Computed values

With rev-vdW-DF2, we obtain for Ta_4 on α-cristobalite SiO2(101) with 4.9 F/nm² (lowest-energy isomer identified, without surface reaction) (remark: the same calculation in r2SCAN+rVV10 missed its lab check; rests on an intact structure that is metastable against reacting with the surface) an energy gain per atom on clustering of isolated adatoms (positive if clustering is favourable) of 4.57 eV, an energy to remove one atom from the cluster as an isolated adatom of 6.51 eV, a formation energy per atom with respect to bulk metal of 3.50 eV, an Eb = (E_slab + n E_atom − E_cluster/slab)/n of 4.75 eV and a fragmentation energy, N → 2 + 2 atoms, both fragments adsorbed of 6.54 eV.
Calculations on the band of the rock of CH3 bonded to C (mixed with the rock of CH3 bonded to N; the highest in wavenumber of 3 such; 3 modes per cell) at the reacting site after the step N-H* + Hf(NEtMe)4 → N-Hf(NEtMe)3* + HNEtMe on AlN(10-10) fully covered with Al–NH2 and N–H groups (one adsorbate per top-layer Al or N) (computational cell 0.9 nm² in area) with r2SCAN+rVV10 (remark: noisy force constants; the product may have lower forms) yield an intensity-weighted average harmonic wavenumber of 1083 cm⁻¹.
With r2SCAN + a Boltzmann size-effect model, we obtain for ZrIr (#63) ((100) surface orientation, in-plane transport direction orthogonal to [001], no grain boundaries, purely diffuse surface scattering) (remark: not checked against measurements; its bulk resistivity comes from a calculation that missed its lab check) a line resistivity at 295 K (5 nm CD, aspect ratio 1) of 159 μΩ-cm, a line resistivity at 295 K (10 nm CD, aspect ratio 1) of 101 μΩ-cm and a line resistivity at 295 K (20 nm CD, aspect ratio 1) of 71.3 μΩ-cm.
With hybrid DFT (HSE06), we obtain for a Si-for-Zr substitution in monoclinic zirconium oxide (#14) (charge +1, spin 1/2, about C1 symmetry, nucleus: O with 3 Zr at 2.07 to 2.18 Å and 1 O at 2.38 Å, 2.38 Å from the atom with the most spin) a spin-up minus spin-down p occupation in the atom's PAW sphere of 0.138 electrons.
Calculations on the reaction GeH4(g) → GeH3* + H* (dissociative adsorption) at the two atoms of one dimer (bare Si and bare Si) on clean Si(001)-(2×1) with a subsurface Ge atom under the reaction site (slab model with a 2.36 nm² lateral cell) with r2SCAN+rVV10 (remark: not checked against measurements) yield an energy of adsorption before reaction, with negative values for bound states of -0.46 eV and a reaction energy relative to the separated reactants of -2.42 eV.
With PBEsol at r2SCAN's lattice, we obtain for interstitial C next to interstitial H in C (Fd-3m) (charge -1, Cs symmetry, local vibrational mode: the 2nd highest of 7 found about its light atoms) a mode frequency (harmonic) of 1845 cm⁻¹.
Calculations on the aqueous conversion of [In(C10H12N2O8)(H2O)2]⁻ (dodecahedral, singlet, ligand bound by 2 amine N and 4 carboxyl O) to [In(C10H12N2O8)(H2O)]⁻ (pentagonal bipyramidal, singlet, ligand bound by 2 amine N and 4 carboxyl O) (balanced by liquid water; ligand, in any protonation state: ethylenediaminetetraacetate) with LC-ωPBE-D3(BJ)/SMD//B3LYP-D4 with no outer waters (remark: not checked against measurements) yield a change in standard Gibbs free energy at 25 °C of -25.2 kJ/mol.
Calculations on F segregant at the N-terminated Rh(111)/WC-type TaN(0001) coincidence interface (area per solute 1.00 nm², supercell with 16:13 surface cells, rotation angle 13.9°, in-plane strains in TaN of 1.5% and 1.5%) with DFT (PBEsol) (remark: the same calculation in r2SCAN missed its lab check; an idealized interface, with no sites tried inside the TaN; the fracture surfaces are metastable) yield a Rice-Wang strengthening energy per solute atom (positive = strengthening, negative = embrittling), solute remaining on the TaN surface of -4.97 eV.
With HSE06-D3(BJ)//r2SCAN+rVV10, we obtain for the reaction ZnCl2(CH3CN)* + 2 H* (on O) → Zn vacancy holding 2 H + ZnCl2(CH3CN)(g) at a top Zn atom (originally bonded to 3 O) on bare (10-10) surface of wurtzite ZnO (periodic surface cell, 1.34 nm² in area) (remark: not checked against measurements; a state may be metastable) a desorption energy of the etching product of 3.28 eV.
Calculations on the reaction CH2C(C)C* → CHC(C)C* + H* on Ni(111) with rev-vdW-DF2 (remark: not checked against measurements) yield a reaction energy with each species adsorbed separately of 0.40 eV.
Calculations on O_i in a-In-Ga-Zn-O (In:Ga:Zn = 2:1:3) (charge -2, as an oxide ion, with O bonded to Zn at 1.94 Å, In at 2.16 Å, In at 2.18 Å, In at 2.45 Å) with DFT (r2SCAN) (remark: a learned potential made the glass) yield a highest harmonic vibrational frequency of the defect atoms (host fixed) of 541 cm⁻¹ and a net Bader charge of that oxygen atom of -1.28 e.
With one-shot HSE06 on r2SCAN+rVV10 orbitals and geometries, we obtain for a free-standing rutile (P42/mnm) SnO2(110) slab with 4 cation layers (uncovered surfaces) (remark: not checked against measurements; a one-shot gap may be too wide; the k-mesh can miss a band edge) an electron affinity (EA) based on the bulk conduction band edge, averaged over the top and bottom surfaces of 6.32 eV.
Calculations on nitrogen substituting for oxygen in amorphous indium gallium oxide with In:Ga = 1:2 (average over sites) with DFT (r2SCAN) (remark: a learned potential made the glass; not checked against measurements, and a related check on crystals missed) yield a (+1/-1) charge transition level above the VBM of 0.97 eV.
With ωB97M-V//ωB97X-D3(BJ), we obtain for the gas-phase dissociation AlH2(nBu)⁺ → AlH2⁺ + nBu (remark: not checked against measurements) a fragmentation energy at 0 K of 1.81 eV.
Calculations on the Fe(OH)⁺ + OH + 2e⁻ channel in electron ionization of gas-phase Fe(OH)2 with ωB97M-V//ωB97X-D3(BJ) (remark: not checked against measurements) yield a thermodynamic threshold energy at 0 K of 12.10 eV.
With ωB97M-V/SMD//B3LYP-D4, we obtain for the sixth transition state in the aqueous oxidation of the Ge-Ge bond of GeF3-GeH3 (a cluster model of germanium) by HO2⁻ (3 further explicit waters, etchant at 1 mol/L, multistep oxidation; at this point: Ge-O forms, Ge-Ge breaks and Ge-O breaks) a Wiberg bond index of the Ge–Ge bond to the leaving group of 0.75, a central Ge atomic charge (IAO) of 1.34 e and a leaving-germanium IAO charge of 0.44 e.